Computed values

HLE16 gives S at the Te position (site 2 of 3) in Zn2SeTe (Cm) (site fraction 1/9) a calculated widest gap near the Fermi level of 1.984 eV and a calculated gap between filled and empty levels of 1.984 eV. As measured, undoped ZnSe0.5Te0.5 (alloy, F-43m) has a band gap of 2.3 eV. HSE06 gives Sn substituting for Ga in InGaTe3 (P21/c) (1 in 8) (remark: doubtful) a calculated widest gap near the Fermi level of 0.747 eV. rVV10 gives MgP2H10O10 (P-1) a calculated widest gap near the Fermi level of 5.178 eV and a calculated gap between filled and empty levels of 5.178 eV. HSE06 gives MgCd6HgTe8 (P1) a calculated widest gap near the Fermi level of 1.407 eV and a calculated gap between filled and empty levels of 1.407 eV. r2SCAN predicts that Ge3Zr2TiO9 (P3) has a calculated widest gap near the Fermi level of 2.659 eV and a calculated gap between filled and empty levels of 2.659 eV. HSE06 predicts that Sb substituting for Bi (site 1 of 2) in Ca2Bi2O7 (Imma) (1 in 8) has a calculated widest gap near the Fermi level of 1.901 eV and a calculated gap between filled and empty levels of 1.901 eV. HSE06 predicts that KNaPdS2 (Cmc21) has a calculated widest gap near the Fermi level of 2.256 eV and a calculated gap between filled and empty levels of 2.256 eV. MN12-SX predicts that CdHgTe2 (P3m1) has a calculated widest gap near the Fermi level of 0.579 eV and a calculated gap between filled and empty levels of 0.579 eV.